Calculated properties

BiSbS3, two-dimensional crystal
functional: DFT-PBE
remark: doubtful
electron affinity (EA): 5.34 eV

WTe2 (tungsten ditelluride), two-dimensional crystal
functional: DFT-PBE
electron affinity (EA): 3.62 eV

AlNbAs2Br2, two-dimensional crystal, +1.6% biaxial strain in its plane
functional: DFT (LDA)
remark: doubtful
electron affinity (EA): 5.25 eV

ordered W0.5Mo0.5Se2, two-dimensional crystal
functional: DFT-r2SCAN
electron affinity (EA): 3.91 eV

HgSnBr6, two-dimensional crystal
functional: DFT-HSE06
electron affinity (EA): 5.02 eV

GeScSbTe4, sheet
functional: PBE+rVV10L
remark: doubtful
electron affinity (EA): 5.01 eV

AlPS4 (aluminum thiophosphate), two-dimensional crystal
functional: DFT-PBEsol
electron affinity (EA): 4.15 eV

ZrSn3S8, two-dimensional crystal
functional: rSCAN
electron affinity (EA): 5.92 eV